the gas-phase formation of InHF2 and BH2F from InF3 and BH3 via ligand exchange was studied in r²SCAN-D4//ωB97X-D3(BJ) (remark: not checked against measurements), where its relative enthalpy ΔH of the singlet TS in step 2 of 2 at 298 K (separated reactants as zero) equals -137.0 kJ mol⁻¹.

the gas-phase reaction between Ta(CH3)3Cl2 and SiH3 yielding Ta(CH3)3Cl and SiH3Cl by abstraction was studied in PW6B95-D3(BJ)//ωB97X-D3(BJ) (remark: the same calculation in ωB97M-V missed its lab check on activation energies; part of the path wasn't followed, so the barrier may be higher; strong spin-orbit coupling is left out), where its transition-state enthalpy at 298 K (relative to the separated reactants, doublet path) equals -23.2 kJ/mol.

the gas-phase oxidative addition IrCp(CO) + SiH4 → IrH(SiH3)Cp(CO) was studied in ωB97M-V//ωB97X-D3(BJ) (remark: this method missed its lab check on activation energies; part of the path wasn't followed, so the barrier may be higher; strong spin-orbit coupling is left out), where its transition-state enthalpy at 298 K (relative to the separated reactants, triplet path) equals 4.9 kJ/mol.

Within ωB97M-V//ωB97X-D3(BJ), the gas-phase reaction SiCl3(CH2CH2CH3) + Si(NH2)(OSiH3)3 → SiCl2(NH2)(CH2CH2CH3) + SiCl(OSiH3)3 (second reactant: a molecular model of an amino group on oxide; surface modeled: silicon oxynitride) (remark: not checked against measurements) is found to have a relative enthalpy ΔH of the singlet TS in step 1 of 2 at 298 K (separated reactants as zero) of 40.5 kJ mol⁻¹.

the gas-phase formation of NiH(CH2CHCH2) and AlH2(CH2CHCH2) from Ni(CH2CHCH2)2 and AlH3 via ligand exchange was studied in PBE0-D3(BJ)//ωB97X-D3(BJ) (remark: not checked against measurements), where its relative enthalpy ΔH of the singlet TS in step 2 of 2 at 298 K (separated reactants as zero) equals -103.5 kJ mol⁻¹.

Within PW6B95-D3(BJ)//ωB97X-D3(BJ), the insertion reaction Ti(CH3)Cl3 + SiH2 → Ti(SiH2Cl)(CH3)Cl2 in the gas phase (remark: the same calculation in ωB97M-V missed its lab check on activation energies) is found to have a relative enthalpy ΔH of the singlet TS in step 2 of 2 at 298 K (separated reactants as zero) of -136.9 kJ mol⁻¹.

Within PW6B95-D3(BJ)//ωB97X-D3(BJ), the gas-phase ligand exchange Ru(C2H5)Cp(CO)2 + Al(CH3)3 → Ru(CH3)Cp(CO)2 + Al(C2H5)(CH3)2 (remark: not checked against measurements; a lower saddle may exist) is found to have a relative enthalpy ΔH of the singlet TS in step 1 of 2 at 298 K (separated reactants as zero) of 103.6 kJ mol⁻¹.

the gas-phase oxidative addition NbCp(CO)3 + H2 → NbH2Cp(CO)3 was studied in PBE0-D3(BJ)//ωB97X-D3(BJ) (remark: the same calculation in ωB97M-V missed its lab check on activation energies), where its relative enthalpy ΔH of the singlet TS in step 2 of 2 at 298 K (separated reactants as zero) equals -61.9 kJ mol⁻¹.

Within PBE0-D3(BJ)//ωB97X-D3(BJ), the gas-phase formation of WH(O)F3 and BH2F from WOF4 and BH3 via ligand exchange (remark: not checked against measurements) is found to have a relative enthalpy ΔH of the singlet TS in step 2 of 2 at 298 K (separated reactants as zero) of -30.7 kJ mol⁻¹.

the bimolecular gas-phase addition step NH3 + MoO2Br2 → Mo(NH2O)(OH)Br2 was studied in PW6B95-D3(BJ)//ωB97X-D3(BJ) (remark: not checked against measurements; part of the path wasn't followed, so the barrier may be higher), where its relative enthalpy of the triplet transition state for step 1 of 2 at 298 K (separated reactants = 0) equals 273.4 kJ mol⁻¹.

the gas-phase ligand exchange Ru(Me-amd)2(CO)2 + BH3 → RuH(Me-amd)(CO)2 + BH2N(C(CH3)(NCH3))(CH3) (Me-amd: N,N'-dimethylacetamidinate) was studied in r²SCAN-D4//ωB97X-D3(BJ) (remark: not checked against measurements), where its relative enthalpy ΔH of the singlet TS in step 1 of 2 at 298 K (separated reactants as zero) equals -88.9 kJ mol⁻¹.

Within ωB97M-V//ωB97X-D3(BJ), the gas-phase reaction Hf(CH3O)3Cp + HOSiH2OSiH2OH → Hf(OSiH2OSiH2OH)(CH3O)3 + CpH (path: direct proton transfer from the second OH; second reactant: a molecular model of a pair of neighbouring silanols; surface modeled: silica) (remark: not checked against measurements) is found to have a relative enthalpy ΔH of the singlet TS in step 2 of 2 at 298 K (separated reactants as zero) of -15.0 kJ mol⁻¹.

Within PW6B95-D3(BJ)//ωB97X-D3(BJ), the gas-phase ligand exchange Ni(CH2CHCH2)Cp + Al(CH3)2Cl → NiCpCl + Al(CH2CHCH2)(CH3)2 (remark: not checked against measurements; spin-contaminated) is found to have a relative enthalpy ΔH of the singlet TS in step 1 of 2 at 298 K (separated reactants as zero) of 3.4 kJ mol⁻¹.

the gas-phase oxidative addition of H2 to Co(CH2CHCH2)(CO)2 to form CoH2(CH2CHCH2)(CO)2 was studied in CCSD(T)//ωB97X-D3(BJ) (remark: the same calculation in ωB97M-V missed its lab check on activation energies; a large T1 diagnostic; its basis overbinds saddles with such heavy atoms, so the barrier is probably too low), where its relative enthalpy ΔH of the singlet TS in step 2 of 2 at 298 K (separated reactants as zero) equals 11.6 kJ mol⁻¹.

Within PBE0-D3(BJ)//ωB97X-D3(BJ), the gas-phase protolysis Mo(CH2CHCH2)Cp(CO)2 + HCl → MoCpCl(CO)2 + CH3CHCH2 (remark: the same calculation in ωB97M-V missed its lab check on activation energies) is found to have a relative enthalpy ΔH of the singlet TS in step 2 of 2 at 298 K (separated reactants as zero) of 88.8 kJ mol⁻¹.

the gas-phase ligand exchange Ga(CH3)3 + TiCl4 → Ga(CH3)2Cl + Ti(CH3)Cl3 was studied in ωB97M-V//ωB97X-D3(BJ) (remark: not checked against measurements; a lower saddle may exist), where its relative enthalpy ΔH of the singlet TS in step 2 of 2 at 298 K (separated reactants as zero) equals 2.4 kJ mol⁻¹.